Computed values

- clean Ru(0001) surface, surface Ru atom (bonded to 9 Ru, and to O of the adsorbate; 0.1 Å above the adsorbate-free surface's top heavy atom) beside intact adsorbed SiMe3(OMe), surface coverage 0.99 nm⁻²: PBEsol ΔSCF on r2SCAN+rVV10 geometries (remark: its lab check passed, but had no case like this) core-level Ru 3d5/2 binding energy (from the Fermi level, calibrated to one measured line) 279.80 eV, core-level Ru 3d5/2 binding-energy shift (relative to the substrate's own line) -0.20 eV
- 4H-SiC, interstitial O (O_i) diffusion, path: the lowest for long-range travel within one plane, charge 0: HSE06 (remark: a rival form or path lies close; not checked against measurements) lowest principal value of the saddle's elastic dipole less the ground state's orientation average (positive if it expands the crystal) -24.4 eV, middle principal value of the saddle's elastic dipole less the ground state's orientation average (positive if it expands the crystal) 11.0 eV, highest principal value of the saddle's elastic dipole less the ground state's orientation average (positive if it expands the crystal) 15.0 eV
- interstitial oxygen in amorphous indium gallium zinc oxide (In:Ga:Zn = 2:1:1), charge 0, as a peroxide ion, with O bonded to In at 2.25 Å, In at 2.34 Å, and O bonded to In at 2.23 Å, In at 2.29 Å, In at 2.30 Å: r²SCAN (remark: a learned potential made the glass) O-O bond length 1.515 Å, highest harmonic wavenumber of the defect's atoms, with the host held 829 cm-1, mean Bader charge of that O -0.74 e
- amorphous 1:3:2 indium-gallium-zinc oxide, Zn atom (bonded to 4 O at 1.92 to 2.04 Å), defect-free, melt-quenched sample 7: HSE06 on r2SCAN geometries (remark: such values missed their lab check; a learned potential made the glass) quadrupole coupling C_Q of ⁶⁷Zn 18.9 MHz
- adsorbate-free GaAs(110), reaction Mg (adatom) + Ga (top layer) → Mg (top layer) + Ga (adatom) (an adatom's exchange into the top layer), 1.35 nm² simulation cell: HSE06-D3(BJ)//r2SCAN+rVV10 (remark: not checked against measurements) activation barrier 1.13 eV, reverse barrier 0.94 eV
- trigonal SiO2 (P3_121, No. 152), α-quartz, uniaxial compression along [2-1-10], all other stress components relaxed: PBEsol true compressive stress (at 20% compressive strain) 9.92 GPa
- AsO2 + Cl⁺ + 2e⁻ channel in the electron ionization of gas-phase AsO2Cl: ωB97M-V//ωB97X-D3(BJ) (remark: not checked against measurements) thermochemical threshold energy at 0 K 15.57 eV
- TiN(111) + 1 ML O (next-layer N sites) + 1/3 ML H (on O), reaction O-H* + Ru(EtCp)(NC4H4) → O-Ru(EtCp)* + pyrrole (Ru(EtCp)(NC4H4) = (ethylcyclopentadienyl)(pyrrolyl)ruthenium), 0.93 nm² periodic slab model: r2SCAN+rVV10 (remark: an unconfirmed saddle) Bader charge of the reacting O atom at the transition state -1.29 e, Bader charge of the reacting H atom at the transition state 0.49 e, Bader charge of the reacting Ru atom at the transition state 0.78 e, Bader charge of the reacting N atom at the transition state -1.31 e
- gas-phase reaction Ru(acac)2(cod) + H2 → RuH(acac)(cod) + Hacac, acac: acetylacetonato, cod: 1,5-cyclooctadiene: ωB97M-V//PBE0-D3(BJ) (remark: not checked against measurements) reaction enthalpy at 298 K 77.2 kJ/mol, Gibbs energy of reaction at 298 K and 1 bar 47 kJ/mol, Gibbs energy of reaction at 500 K and 1 bar 25 kJ/mol, Gibbs energy of reaction at 700 K and 1 bar 5 kJ/mol
- breaking of the gallium–oxygen bond by HF in water in the Ga(OH)2(H2O)–OSn(OH)3 cluster model of indium, gallium, zinc or tin oxide (for example IGZO or ITO), explicit solvation by 3 further H2O, 1 mol dm⁻³ etchant, mechanism in which the metal first coordinates the new ligand: LC-ωPBE-D3(BJ)/SMD//B3LYP-D4 (remark: this method missed its lab check; the metal has fewer neighbors than in many solids, so may react far more easily than its film; the metal may hold too few waters; ωB97M-V's barriers on metals are below measured ones; forms with a further bridge, which can be much lower, were left out) Gibbs energy barrier at 25 °C (largest rise from the reactants or any minimum reached first) 49.3 kJ/mol, log10 of the Eyring rate per bond in s⁻¹ (25 °C, 1 mol/L of etchant) 4.2
- gaseous InF3⁻, doublet, anion of: indium trifluoride: ωB97X-D3(BJ) zero-point energy 0.117 eV
- amorphous 2:1:3 indium-gallium-zinc oxide, In atom (neighbours O at 2.05, 2.08 and 2.20 Å; nearest metal Zn at 3.00 Å; 1.89 Å from the defect) with the most spin in its sphere at an O vacancy (charge +1; the missing O was bonded to 2 In and 2 Zn; nearest metals In at 1.9 Å, Zn at 2.1 Å, In at 2.4 Å, Zn at 2.5 Å and Zn at 3.5 Å): r²SCAN (remark: not checked against measurements; a learned potential made the glass; this method's Ga and In couplings were 30 to 70% too small in two measured radicals; the isotropic part lacks core polarization; this form is never the stable one in HSE06) isotropic ¹¹⁵In hyperfine coupling 3035 MHz, principal ¹¹⁵In hyperfine value (smallest in size) 2945 MHz, principal ¹¹⁵In hyperfine value (middle in size) 2948 MHz, principal ¹¹⁵In hyperfine value (largest in size) 3214 MHz
- a 6-atom Ru cluster on Pt(111), lowest form found, unreacted with the surface: r2SCAN+rVV10 (remark: this method missed its lab check; the program warned about an electronic state) energy per atom relative to the bulk metal 1.28 eV, binding energy per atom against free atoms (positive if bound) 5.39 eV, energy to split into adsorbed clusters of 4 and 2 atoms 1.57 eV, energy to split into adsorbed clusters of 3 and 3 atoms 1.38 eV
- (CH3)3CN* on Mo(110): RPBE//rev-vdW-DF2 (remark: the same calculation in rev-vdW-DF2 missed its lab check) formation energy (against CH4(g), NH3(g) and H2(g)) 2.51 eV
- parallel MoS2 bilayer whose stacking order changes from AbA BcB to AbA CaC as one layer slides over the other, out-of-plane pressure of 8 GPa, stacking labeled bottom to top, anions in uppercase: optB86b-vdW (remark: not checked against measurements; sensitive to the choice of valence shells) energy of a shear domain wall (Frenkel-Kontorova model) 1.826 eV/nm, energy of a tensile domain wall (Frenkel-Kontorova model) 2.951 eV/nm, width of a tensile domain wall (Frenkel-Kontorova model) 3.23 nm
- rutile TiO2 with 1 Ge for Ti in 8 formula units, (110) film clamped to the lattice of SnO2, space group P1, the ideal rutile cell's axes a ≤ b: LDA (remark: the same calculation in r2SCAN+rVV10 missed its lab check; for one orientation of the dopants; the cell is polar, so this may be a frozen ferroelectric's response; r2SCAN+rVV10 missed a lab check of how strain shifts anatase's soft mode; undoped rutile TiO2 comes out much too soft) soft-mode frequency along a 122 cm-1, soft-mode frequency along b 134 cm-1, soft-mode frequency along c 58 cm-1, soft-mode share of the ionic permittivity along a 0.12, soft-mode share of the ionic permittivity along b 0.14, soft-mode share of the ionic permittivity along c 0.75
- clean Cu(100) surface, etch step CH3Cl(g) → CH3 (on 2 Cu) + Cl (on 4 Cu) (CH3Cl breaking its C-Cl bond), in-plane supercell area: 1.01 nm2: transition-state theory on RPBE//r2SCAN+rVV10 (remark: not checked against measurements) log10 of the rate of crossing the barrier in s⁻¹ (from the gas at 1 Torr, per free site, 25 °C) -11.5, log10 of the rate of crossing the barrier in s⁻¹ (from the gas at 1 Torr, per free site, 250 °C) -4.9, log10 of the rate of crossing the barrier in s⁻¹ (from the gas at 1 Torr, per free site, 600 °C) -1.2
- adsorbate-free AlN(10-10), reaction Be (adatom) + Al (top layer) → Be (top layer) + Al (adatom) (incorporation of an adatom), 1.23 nm² simulation cell: ωB97M-V//r2SCAN+rVV10 (remark: not checked against measurements) incorporation energy (negative if favourable) -0.74 eV
- an isolated pair of neutral Ca and Zn atoms, lowest electronic state found, relative to the separate atoms: scalar-relativistic r2SCAN (remark: not checked against measurements) interaction energy (0.5 Å apart) 1115.9 eV, interaction energy (0.6 Å apart) 587.1 eV, interaction energy (0.7 Å apart) 334.2 eV, interaction energy (0.8 Å apart) 204.8 eV, interaction energy (0.9 Å apart) 131.6 eV, interaction energy (1 Å apart) 86.40 eV
- the gas-phase dissociative electron attachment e⁻ + Hdmamp → (CH3)2NCHC(CH3)2OH⁻ + H, parent molecule: 1-dimethylamino-2-methyl-2-propanol: r2SCAN-D4//ωB97X-D3(BJ) (remark: not checked against measurements) thermochemical threshold energy at 0 K 3.60 eV
- wurtzite GaN (P63mc), vacancy of N, in its lowest form at each charge: r²SCAN (remark: one charge would lose its carrier to a band; not checked against measurements) transition level above valence band (+3/+1) -0.20 eV, pressure coefficient of the transition level's height above the valence band (+3/+1) -42 meV/GPa, pressure coefficient of the transition level's depth below the conduction band (+3/+1) 77 meV/GPa
- gas-phase reaction Mn(Me-amd)2 → Mn(Me-amd) + Me-amd, Me-amd: N,N'-dimethylacetamidinato: CCSD(T)//PBE0-D3(BJ) (remark: not checked against measurements; the program warned about an electronic state) bond dissociation enthalpy at 298 K 404.3 kJ/mol
- m-HfO2, Ba_Hf, net magnetization 1 μB (q = +1), 0 μB (q = 0): DD-r2SCAN (remark: the host also self-traps holes; from an extrapolated curve; such barriers missed their lab check, and real ones can be far lower) classical capture barrier from the configuration-coordinate curves (hole capture at charge 0) 0.00 eV, Marcus capture barrier (hole capture at charge 0) 0.00 eV
- antipolar orthorhombic (Pbca) Hf0.5Zr0.5O2 with Al on 3.12% of the cation sites, Ga on 3.12% of the cation sites and compensating vacancies on 1.56% of the O sites, stress-free, one quasi-random Hf15Zr15AlGaO63 cell: LDA (remark: not checked against measurements) shortest edge of the pseudocubic cell 4.956 Å, middle edge of the pseudocubic cell 5.011 Å, longest edge of the pseudocubic cell 5.170 Å